{"compound": "yttrium sulfide", "space_group": "Fddd, #70", "system": "same cell size and shape as Sc₂S₃", "method": "r²SCAN", "average nearest-neighbor distance [Å]": 2.603, "average distance from the Y site to its 6 nearest neighbors [Å]": 2.631}
{"compound": "Ag1 Al3 Pr1", "space_group": "I4mm, #107", "method": "PBEsol", "remark": "doubtful", "cell parameter along the c axis [Å]": 11.06}
{"compound": "Cd2 Cu4 S2 Se6 Si1 Sn1", "space_group": "Cm, #8", "system": "ε_[001] = +1%, uniaxial", "method": "SevenNet-l3i5 (machine-learned potential)", "average volume per atom [Å³ per atom]": 23}
{"compound": "Ag2 Cd1 S3 Si1 Te1", "space_group": "Cm, #8", "system": "+2.4% (001) biaxial strain", "method": "LAK", "hole effective mass (harmonic mean over directions) [mₑ]": 0.902, "strain-induced change in total energy [meV per atom]": 4.935, "half-trace of the in-plane stress tensor (compression negative) [GPa]": 1.252}
{"compound": "Zr4IrRh3As4", "space_group": "P-43m", "method": "PBEsol", "remark": "doubtful", "total (electronic + ionic) dielectric constant": 23}
{"compound": "Ce1 Cu2 La3 O8", "space_group": "Amm2, #38", "system": "external pressure of 6 GPa", "method": "OFR2", "average volume per atom [Å³ per atom]": 13}
{"compound": "C26H12Se8", "space_group": "P-1", "method": "HSE06+D3(BJ)", "formation enthalpy [eV atom⁻¹]": 0.2}
{"compound": "Al2 Mo1 Rh3", "space_group": "P4/mmm, #123", "method": "HSE06", "bulk modulus B [GPa]": 248}
{"compound": "Ga1 O2 Sb1 Se1", "space_group": "P4mm, #99", "method": "PBEsol", "total (electronic + ionic) dielectric constant": 76}
{"compound": "Sb1 Se2", "space_group": "C2/m, #12", "system": "+2% (001) biaxial strain", "method": "HSE06+D3", "calculated bandgap energy [eV]": 1.2}
{"compound": "δ-AuSn", "system": "+1.5% axial strain along [0001] at fixed cross-section", "method": "PBEsol", "remark": "doubtful", "strain-induced change in total energy [meV per atom]": 2.669}
{"compound": "Ca1 N2 Ti1", "space_group": "I4₁/amd, #141", "method": "LDA", "mean density of states in a window of roughly ±0.2 eV centred on EF [states/eV per atom]": 0.054}